the breaking of the Si-N bond by F⁻(aq) in silicon nitride modeled as the cluster Si(OH)₃-NHSi(OH)₃ (3 additional explicit water molecules, 1 M etchant, associative mechanism) was studied in ωB97M-V/C-PCM//B3LYP-D4 (remark: this method missed its lab check; the change with temperature is unreliable; ωB97M-V's Si-N barriers are far below those from measured etch rates), where its log10 of the Eyring rate constant per bond (s⁻¹) at 80 °C and 1 M etchant equals 4.7.

aqueous-phase rupture of the Si–O linkage in Si(OSiH$_3$)F$_2$-OSiH$_3$, a cluster mimicking SiO$_2$, by HF$_2$⁻ in the presence of NH$_4$⁺ (explicit solvation by 3 extra waters, 1 molar etchant in preassociated form, associative channel) was studied in r²SCAN-D4/SMD//B3LYP-D4 (remark: this method missed its lab check; the change with temperature is unreliable), where its log10 of the Eyring rate constant per bond (s⁻¹) at 80 °C and 1 M preassociated etchant equals 8.0.

Within r²SCAN-D4/SMD//B3LYP-D4, Si-C bond breaking by aqueous F⁻ etchant on SiC or SiCO (both represented by the Si(OH)$_3$-CH$_2$SiH$_3$ cluster) (1 further explicit water, etchant at 1 mol/L, associative path) (remark: this method missed its lab check; the change with temperature is unreliable; B3LYP-D4 and ωB97M-V disagree, so the saddle may be misplaced; with so few waters the separated reactants lie too high, so the etchant seems too reactive) is found to have a log10 of the Eyring rate constant per bond (s⁻¹) at 80 °C and 1 M etchant of -2.3.

the aqueous-phase oxidation by the HO$_2$⁻ anion of the Si-Si bond in SiH$_2$-Si on a silicon (100) surface modeled by an edge of a ten-atom silicon cage with H termination (with 3 extra water molecules treated explicitly, 1 mol L⁻¹ etchant, oxidation via a multistep mechanism) was studied in ωB97M-V/C-PCM//B3LYP-D4 (remark: this method missed its lab check; the change with temperature is unreliable), where its log10 of the Eyring rate constant per bond (s⁻¹) at 80 °C and 1 M etchant equals 5.6.